Computed values

MgCaSTe (No. 38) / DFT-PBEsol / mean electron effective mass 0.21 electron masses
gamma-TaNO, +2.25% shear strain between [100] and [010] / DFT-PBEsol (remark: doubtful) / hole mass (harmonic mean over directions) 1.057 m_e
CoMn2Ni6 (No. 12) / PBEsol+DMFT / largest lasting moment of a d shell in the paramagnet 3.117 μB / largest instantaneous moment of a d shell 3.387 μB
Na4CdAs2 (No. 166), +2.4% biaxial strain in the (0001) plane, other dimensions held / DFT-r2SCAN / calculated band gap 0.82 eV
CSe2 (No. 136), at 0.5 GPa / DFT (LDA) (remark: without LO-TO splitting) / highest zone-center phonon frequency 1302 cm⁻¹
MgZrSi2O7 (No. 5) / rigid-ion Morse (force field) / volume 11.9 Å³ per atom
W2Ir3Co3 (No. 187), +1.5% biaxial strain in the (11-20) plane / DFT-PBEsol / calculated band gap 0.00 eV
V3Cu (No. 65) / r2SCAN+rVV10 / density of states within about 0.2 eV of the Fermi level 0.865 states/eV per atom / mean Fermi velocity 3.398 10⁵ m/s
Sc8SnSi3N2 (No. 38) / DFT-HSE06 / calculated band gap 0.00 eV
Sr2Ca2AsBiO (I4mm), +3% biaxial strain in the (110) plane, other dimensions held / DFT-HSE06 / onset of strong absorption (10 per μm) 2.495 eV / reflectance at 589 nm 28.06 % / refractive index at 589 nm 3.240 / refractive index at 193 nm 1.270 / extinction coefficient at 193 nm 1.787
SrCuTeO6 (No. 149) / DFT-HSE06 / calculated band gap 0.00 eV
Hg2SnSiP4 (No. 82) / DFT-r2SCAN / volume 23.2 Å³ per atom
Cr5Ge3C (P63/mcm) / PET-OMat-S (machine-learned potential) / lowest optical phonon at the zone centre (negative if imaginary) 121.7 cm⁻¹
LaYScGaC (No. 47), +0.8% biaxial strain in the (001) plane / DFT-r2SCAN / longest distance from Sc to its first shell of neighbours 2.287 Å / strain normal to the (001) plane -0.432 %
Ti4IrCo (No. 123), +3.6% shear strain between [100] and [001] / DFT-r2SCAN / density of states within about 0.2 eV of the Fermi level 0.548 states/eV per atom / spin polarisation near the Fermi level 4.15 %
TiMo7 (No. 65), -3% biaxial strain in the (100) plane / DFT-r2SCAN / longest distance from Mo to its first shell of neighbours 2.714 Å / strain normal to the (100) plane 2.367 %
MgB2GeO6 (No. 148), +4.5% shear strain between [1-100] and [0001] / TM / mean electron effective mass 1.06 electron masses
Hg4SSe3 (No. 156) / Stillinger-Weber (force field) (remark: without LO-TO splitting) / highest zone-center phonon frequency 335 cm⁻¹
Cu2Te (No. 63) / PET-MAD-S 1.6 (machine-learned potential) (remark: doubtful: it includes the strain energy of another functional's geometry) / energy relative to the C2/m structure 67.31 meV/atom
CrCl3 (Pm-3m) / DFT-PBEsol (remark: not the ground state) / density of states within about 0.2 eV of the Fermi level 1.216 states/eV per atom / mean Fermi velocity 1.581 10⁵ m/s / spin polarisation near the Fermi level 99.90 % / largest spin moment on one atom 2.623 μB [expt.: CrCl3 (hexagonal): ordered moment 2.7 μB (for Cr, neutron diffraction)]
Cu2PbS2Te (Imm2) / WC (remark: doubtful: it includes the strain energy of another functional's geometry) / formation energy -0.17 eV per atom
SrLa2PbO6 (No. 148) / DFT-r2SCAN / median energy of the optical transitions 7.889 eV
GaBiS (No. 12), -0.5% biaxial strain in the (100) plane / HSE06+D3 / calculated band gap 0.72 eV
Nb4Cu3Rh (No. 47) / DFT-PBEsol / density of states within about 0.2 eV of the Fermi level 0.764 states/eV per atom / shear modulus (Hill average) 62.03 GPa / Young's modulus (Hill average) 168.3 GPa / Poisson's ratio (Hill average) 0.357 / longitudinal speed of sound in a polycrystal 5.437 km/s / transverse speed of sound in a polycrystal 2.567 km/s